{"formula": "Mg3Al2S6", "sg": "Pnnm", "xc": "PBE", "hole mass (harmonic mean over directions) [m_e]": 1.003}
{"formula": "hexagonal La2O3", "sg": "P-3m1", "case": "(0001) surface, 18.1 Å film", "xc": "r2SCAN", "mean distance to the nearest neighbour [Å]": 2.431, "distance between the film's outermost nuclei [Å]": 16.48, "shortest distance between two atoms [Å]": 2.349}
{"formula": "Zr2InC MAX phase", "case": "In-site Zn, 25% Zn", "xc": "PBEsol", "lattice constant a [Å]": 3.319, "lattice constant c [Å]": 14.76, "mean distance from the doped site to its 12 nearest neighbours [Å]": 3.153, "change in volume per atom [%]": -1.849}
{"formula": "HAlO2", "sg": "Pa-3", "measured": "HAlO2 (boehmite, Cmcm): formation enthalpy -990.4 kJ/mol, or -2.566 eV/atom (298.15 K)", "xc": "PBE", "remark": "doubtful: it includes the strain energy of another functional's geometry", "formation energy [eV/atom]": -2.1}
{"formula": "(11-20) SnP surface", "sg": "P-3m1", "case": "6.2 Å film", "xc": "BLYP", "remark": "doubtful: it includes the strain energy of another functional's geometry", "surface energy [J/m2]": 0.3}
{"formula": "PdPtS2", "case": "(100)-oriented slab, about 9 Å thick ({101} on the underlying tetragonal axes)", "xc": "PBE", "theoretical band gap [eV]": 0.2}
{"formula": "BeTe", "sg": "F-43m", "xc": "PBEsol", "volume [Å³/atom]": 22}
{"formula": "(100) Ni2CuSn surface", "sg": "Ama2", "case": "6.4 Å film", "xc": "PBEsol", "surface energy [J/m2]": 1.4}
{"formula": "PbAl2SnO6", "sg": "R3", "case": "neutral Al-on-Pb antisite, 40-atom cell", "xc": "LDA", "theoretical widest gap near the Fermi level [eV]": 1.244, "theoretical gap between filled and empty levels [eV]": 0.000}
{"formula": "Al2SeS", "sg": "R3m", "case": "sheet, 4 layers", "xc": "PBE+D3(BJ)", "cleavage energy [J/m2]": 0.3}
{"formula": "(11-20) ordered Mg0.5Zn0.5S0.5Se0.5 surface", "sg": "P3m1", "case": "8.1 Å film", "xc": "PBE", "ionization energy [eV]": 6.1}
{"formula": "ordered Hf0.5Zr0.5N", "sg": "Pmma", "xc": "PBE", "density of states within about 0.4 eV of the Fermi level [states/eV per atom]": 0.260, "shear modulus (Hill average) [GPa]": 152.7, "Young's modulus (Hill average) [GPa]": 381.9, "Poisson's ratio (Hill average)": 0.251}
{"formula": "HfSSe", "case": "two-dimensional crystal", "xc": "PBEsol", "lattice constant a [Å]": 3.650, "mean distance to the nearest neighbour [Å]": 2.568, "height between the outermost atoms [Å]": 3.009, "mean distance from Se to its 3 nearest neighbours [Å]": 2.658}
{"formula": "HfVO4", "case": "(110) film, about 7 Å thick ({100} on the underlying tetragonal axes), with Se for the outermost O", "xc": "HSE06", "remark": "doubtful: this k-mesh is coarse for a metal", "work function [eV]": 6.1}
{"formula": "ordered Hf0.5Ti0.5Si", "sg": "P2_1/m", "case": "neutral Hf interstitial, 32-atom cell, from the pure elements", "xc": "vdW-DF-C09", "remark": "doubtful: it includes the strain energy of another functional's geometry", "formation energy [eV]": 4.4}
{"formula": "(110) 3C-SiC surface", "case": "13.9 Å film, hydrogen-capped", "xc": "rSCAN", "ionization energy [eV]": 5.3}
{"formula": "CdSb4", "sg": "P21/c", "case": "(010) surface, 12.1 Å film", "xc": "PBE", "surface energy [J/m2]": 0.3}
{"formula": "Sb2SSeI2", "sg": "Pmn2_1", "case": "neutral Sb antisite on the I site (site 2 of 2), 24-atom cell, from the pure elements", "xc": "SevenNet-0+D3(BJ) (machine-learned potential)", "formation energy [eV]": 1.9}
{"formula": "Nb2O3Se", "sg": "P3m1", "case": "under -3% of biaxial strain in the (0001) plane (on the ordered crystal's own axes)", "xc": "r2SCAN", "remark": "doubtful", "density of states within about 0.4 eV of the Fermi level [states/eV per atom]": 0.759}
{"formula": "ZrSSe", "case": "two-dimensional crystal", "xc": "HSE06", "remark": "doubtful", "ionization energy [eV]": 6.3}
{"formula": "PbSiGe2", "sg": "P1", "case": "neutral interstitial H, 32-atom cell", "xc": "PBE", "remark": "doubtful: it relaxed to a cell whose proportions differ from the given one's by over 8%", "density of states within about 0.4 eV of the Fermi level [states/eV per atom]": 0.171}
{"formula": "(001) SrTe2 surface", "sg": "Pa-3", "case": "4.0 Å film", "xc": "PET-MAD-S 1.6 (machine-learned potential)", "surface energy [J/m2]": 0.3}
{"formula": "ordered AgAl0.5Ga0.5Te2", "sg": "I-4", "xc": "PBE", "remark": "doubtful", "mean electronic relative permittivity": 10.98, "long-wavelength refractive index (mean over directions)": 3.314}
{"formula": "PbGeCTe", "sg": "P3m1", "case": "two-dimensional crystal, 3 layers", "xc": "MS2", "remark": "doubtful", "work function [eV]": 4.2}